reaction of In(OH)₂(H₂O)-OSn(OH)₃ with OH⁻ in water breaking the In-O bond (cluster model of an In, Ga, Zn or Sn oxide such as IGZO or ITO), hydrolysis reaction, 3 additional explicit waters, etchant concentration 1 mol/L | r2SCAN-D4/SMD//B3LYP-D4 (remark: this method missed its lab check; the metal has fewer neighbors than in many solids, so may react far more easily than its film; the metal may hold too few waters; ωB97M-V's barriers on metals are below measured ones; forms with a further bridge, which can be much lower, were left out) | largest free energy barrier at 25 °C measured from the reactants or any preceding minimum 36.5 kJ/mol | log10 k (Eyring, per bond, k in s⁻¹, 25 °C, 1 M etchant) 6.4
the aqueous cleavage of the Sn-O bond of Sn(OH)F2-OSn(OH)3 (a cluster model of SnO2) by F⁻, 3 further explicit waters, etchant at 1 mol/L, a path on which the metal first binds the new group | ωB97M-V/SMD//B3LYP-D4 (remark: this method missed its lab check; the metal has fewer neighbors than in many solids, so may react far more easily than its film; the metal may hold too few waters; ωB97M-V's barriers on metals are below measured ones; forms with a further bridge, which can be much lower, were left out) | largest free energy barrier at 25 °C measured from the reactants or any preceding minimum 68.5 kJ/mol | log10 k (Eyring, per bond, k in s⁻¹, 25 °C, 1 M etchant) 0.8
aqueous-phase Hf–O bond scission in the cluster model Hf(OH)₃–OZr(OH)₃ of doped or mixed HfO₂, etchant OH⁻, hydrolysis reaction, 3 additional explicit waters, etchant concentration 1 mol/L | ωB97M-V/SMD//B3LYP-D4 (remark: this method missed its lab check; the metal has fewer neighbors than in many solids, so may react far more easily than its film; the metal may hold too few waters; ωB97M-V's barriers on metals are below measured ones; forms with a further bridge, which can be much lower, were left out) | largest free energy barrier at 25 °C measured from the reactants or any preceding minimum 62.4 kJ/mol | log10 k (Eyring, per bond, k in s⁻¹, 25 °C, 1 M etchant) 1.9
oxidation of the Si–Ge bond in SiGe (modeled as a Si(GeH₃)₃-GeH₃ cluster) by H₂O₂ together with F⁻ in aqueous solution, +3 explicit H2O, [preassociated etchant] = 1 M, stepwise oxidation | PBE0-D3(BJ)/SMD//B3LYP-D4 (remark: this method missed its lab check; ωB97M-V's barriers for Ge and SiGe are far above those from measured etch rates) | largest free energy barrier at 25 °C measured from the reactants or any preceding minimum 107.6 kJ/mol | log10 of the reaction rate per bond in 1/s from the Eyring equation at 25 °C with the preassociated etchant complex at 1 M -6.1